Calculated properties

GAM predicts that Ta2GaC MAX phase (under biaxial strain of +2% in the (0001) plane, other dimensions fixed) has a theoretical E_gap of 0.00 eV.

HISS gives HgS in R3m a theoretical E_gap of 0.87 eV. Measurements on HgS (trigonal) find a band gap of 2.0 eV (approximate value).

DFT (PBEsol) predicts that Ga5N4P in I-4m2 has a theoretical E_gap of 0.00 eV.

DFT (r2SCAN) gives Sr8AuN4 in R-3m (+2.4% shear strain between [11-20] and [0001]) a theoretical E_gap of 0.00 eV.

optPBE-vdW predicts that Cu2In3Bi2 in C2/m (on the lattice of Cu2In3Sn2) has a theoretical E_gap of 0.00 eV.

PBEsol+DMFT gives VMnGa in I4mm a theoretical E_gap of 0.00 eV.

hybrid DFT (HSE06) predicts that AlB5N4P2 in P-6m2 has a theoretical E_gap of 1.48 eV.

hybrid DFT (HSE06) predicts that BaAu2SiS3Se in C2 (C2 site ordering, fraction of unlike pairs = 50%) has a theoretical E_gap of 1.88 eV.

hybrid DFT (HSE06) gives Cd4Mg3ZnS2Te6 in Cm (shear strain of +3% between the [010] and [100] directions) a theoretical E_gap of 1.77 eV.

hybrid DFT (HSE06) predicts that LaOH in F-43m has a theoretical E_gap of 4.81 eV.

vdW-DF-cx gives Sr3MoO6 in P21/c (external pressure of 8 GPa) a theoretical E_gap of 2.32 eV.

hybrid DFT (HSE06) predicts that BaIn4Sb2 in C2/m (shear strain of +0.75% between the [001] and [010] directions) has a theoretical E_gap of 0.00 eV.